Computed values

Task: estimate the r2SCAN+rVV10 result for HexSH adsorbed on Si(100)-(2×1), with one H on each dimer atom (molecular adsorption, coverage 0.85 nm⁻²).
Answer: net atoms-in-molecules (Bader) charge on the adsorbate -0.01 e and adsorption-induced change in vacuum level, ΔE_vac -0.43 eV

Task: estimate the r2SCAN+rVV10 result for CH4 on the clean, siloxane-closed (0001) surface of α-quartz SiO2 (molecular adsorption, coverage 0.70 nm⁻²).
Answer: net atoms-in-molecules (Bader) charge on the adsorbate 0.00 e and adsorption-induced change in vacuum level, ΔE_vac 0.01 eV

Task: estimate the r2SCAN+rVV10 result for the TaCl5/α-Al2O3(0001) adsorption system, bare surface (molecular adsorption, coverage 0.73 nm⁻²).
Answer: net atoms-in-molecules (Bader) charge on the adsorbate -0.44 e and adsorption-induced change in vacuum level, ΔE_vac 0.88 eV

Task: estimate the rev-vdW-DF2 result for cyclo[CCCH2CHCHCCHCH](ads) on Rh(111).
Answer: net QTAIM charge on the adsorbate -0.54 e, work function shift on adsorption at 1 adsorbate per 1.01 nm² -1.04 eV and highest harmonic vibrational frequency of the adsorbate 3041 cm^-1

Task: estimate the r2SCAN+rVV10 result for trisilylamine adsorbed on bare Mo(110) (molecular adsorption, coverage 0.89 nm⁻²) (remark: partly dissociated, with a bond stretched by over 18%; at best metastable, as a reacted form is lower in r2SCAN+rVV10).
Answer: net atoms-in-molecules (Bader) charge on the adsorbate -1.52 e and change in work function on adsorption (ΔΦ) -0.18 eV

Task: estimate the rev-vdW-DF2 result for CHOH adsorbed on Ru(0001) precovered with 1.3 PhEt per nm² (1.59 nm² cell, PhEt: ethylbenzene) (remark: an adsorbed state may be short-lived).
Answer: net QTAIM charge on the adsorbate -0.47 e, ΔΦ_ads -0.10 eV and highest harmonic vibrational frequency of the adsorbate 3484 cm^-1

Task: estimate the r2SCAN+rVV10 result for tBuCOOH adsorbed on amorphous Si2N2O with 1.7 NH2, 3.4 OH and 3.4 NH per nm² (molecular adsorption, coverage 0.85 nm⁻²) (remark: one small patch, and a learned potential made the glass; the surface is metastable, as it has a lower form).
Answer: net atoms-in-molecules (Bader) charge on the adsorbate -0.05 e and adsorption-induced change in vacuum level, ΔE_vac -0.15 eV

Task: estimate the r2SCAN+rVV10 result for dicobalt hexacarbonyl tert-butylacetylene adsorbed on Si0.5Ge0.5(100)-(2×1), with one H on each dimer atom (molecular adsorption, coverage 0.41 nm⁻²) (remark: one random arrangement of the alloy).
Answer: net atoms-in-molecules (Bader) charge on the adsorbate -0.05 e and adsorption-induced change in vacuum level, ΔE_vac -0.35 eV

Task: estimate the r2SCAN+rVV10 result for Si(nPr)Cl3 adsorbed on amorphous HfO2 with 6.7 OH per nm² (molecular adsorption, coverage 0.84 nm⁻²) (remark: one small patch, and a learned potential made the glass; at best metastable, as a reacted form is lower in r2SCAN+rVV10).
Answer: net atoms-in-molecules (Bader) charge on the adsorbate -0.01 e and adsorption-induced change in vacuum level, ΔE_vac -0.01 eV

Q: What does rev-vdW-DF2 give for Al(N(CH3)2)3F adsorbed on Al-terminated γ-TiAl(110)?
A: The net QTAIM charge on the adsorbate is -1.15 e, the work function shift on adsorption at 1 adsorbate per 1.83 nm² is -0.42 eV and the highest harmonic vibrational frequency of the adsorbate is 3067 cm^-1.

Task: estimate the r2SCAN+rVV10 result for Zr(NEtMe)4 adsorbed on bare Co(0001) (molecular adsorption, coverage 0.68 nm⁻²).
Answer: net atoms-in-molecules (Bader) charge on the adsorbate 0.00 e, change in work function on adsorption (ΔΦ) -1.45 eV and magnitude of the net Hirshfeld spin moment on the adsorbate 0.27 Bohr magnetons

Task: estimate the rev-vdW-DF2 result for adsorbed CH2C on Co/Si-terminated CoSi(100).
Answer: net QTAIM charge on the adsorbate -1.09 e, work function shift on adsorption at 1 adsorbate per 1.17 nm² -0.11 eV and highest harmonic vibrational frequency of the adsorbate 3060 cm^-1

Task: estimate the rev-vdW-DF2 result for SiClF adsorbed on Si/Ti-terminated C54-TiSi2(131) (axes a < b < c) (remark: some starts fell apart, so it may be short-lived).
Answer: net QTAIM charge on the adsorbate -0.69 e, work function shift on adsorption at 1 adsorbate per 1.11 nm² 0.26 eV and highest harmonic vibrational frequency of the adsorbate 537 cm^-1

Q: What does r2SCAN+rVV10 give for TiCl4 adsorbed on bare TiN(100) (coverage 0.86 per nm², intact)?
A: The net atoms-in-molecules (Bader) charge on the adsorbate is -0.97 e and the change in work function on adsorption (ΔΦ) is 1.22 eV.

Task: estimate the r2SCAN+rVV10 result for 1,2,4-triazole adsorbed on W(110), with half a layer of O in threefold hollows (2×1) (molecular adsorption, coverage 0.88 nm⁻²) (remark: at best metastable, as a reacted form is lower in r2SCAN+rVV10).
Answer: net atoms-in-molecules (Bader) charge on the adsorbate 0.08 e and change in work function on adsorption (ΔΦ) -0.58 eV

Task: estimate the r2SCAN+rVV10 result for Hf(NMe2)4 adsorbed on bare wurtzite ZnO(10-10) (coverage 0.54 per nm², intact).
Answer: net atoms-in-molecules (Bader) charge on the adsorbate 0.28 e and adsorption-induced change in vacuum level, ΔE_vac -0.78 eV

Q: What does r2SCAN+rVV10 give for GeH4 on the hydroxylated (001) facet of anatase-phase TiO2 carrying 4.7 terminal OH groups per nm² (molecular adsorption, coverage 0.78 nm⁻²) (remark: the real surface's reconstruction is left out)?
A: The net atoms-in-molecules (Bader) charge on the adsorbate is 0.02 e and the adsorption-induced change in vacuum level, ΔE_vac is -0.05 eV.

Task: estimate the rev-vdW-DF2 result for CHCO_ads on iridium (211).
Answer: net QTAIM charge on the adsorbate -0.63 e, work function shift on adsorption at 1 adsorbate per 1.09 nm² -0.10 eV and highest harmonic vibrational frequency of the adsorbate 2981 cm^-1

Q: What does r2SCAN+rVV10 give for RuCp2 adsorbed on bare rutile SnO2(110) (molecular adsorption, coverage 0.78 nm⁻²)?
A: The net atoms-in-molecules (Bader) charge on the adsorbate is 0.22 e and the adsorption-induced change in vacuum level, ΔE_vac is -1.37 eV.

Task: estimate the rev-vdW-DF2 result for Ni(tmeda)Cl2 adsorbed on Al/Ni-terminated NiAl(110) precovered with 6.1 Cl per nm² (1.64 nm² cell, tmeda: tetramethylethylenediamine) (remark: the search may have missed a lower arrangement of the layer).
Answer: net QTAIM charge on the adsorbate -0.40 e, ΔΦ_ads -1.64 eV and highest harmonic vibrational frequency of the adsorbate 3075 cm^-1

Q: What does r2SCAN+rVV10 give for SiPh(OMe)3 adsorbed on bare Cu(111) (molecular adsorption, coverage 0.67 nm⁻²)?
A: The net atoms-in-molecules (Bader) charge on the adsorbate is -0.08 e and the change in work function on adsorption (ΔΦ) is -1.41 eV.

Q: What does rev-vdW-DF2 give for adsorbed CH2CHCH2 on Ni/Si-terminated NiSi(111)?
A: The net QTAIM charge on the adsorbate is -1.73 e, the work function shift on adsorption at 1 adsorbate per 1.16 nm² is -0.40 eV and the highest harmonic vibrational frequency of the adsorbate is 2984 cm^-1.

Task: estimate the rev-vdW-DF2 result for Hf(HN(CH3)2)(N(CH3)2)2CpN adsorbed on Hf/N-terminated HfN(100) (remark: the program warned about an electronic state).
Answer: net QTAIM charge on the adsorbate -1.44 e, work function shift on adsorption at 1 adsorbate per 1.54 nm² -0.25 eV and highest harmonic vibrational frequency of the adsorbate 3331 cm^-1

Task: estimate the r2SCAN+rVV10 result for SiH3(NMe2) adsorbed on bare Ta(110) (coverage 0.81 per nm², intact) (remark: at best metastable, as a reacted form is lower in r2SCAN+rVV10).
Answer: net atoms-in-molecules (Bader) charge on the adsorbate -0.98 e and change in work function on adsorption (ΔΦ) -0.71 eV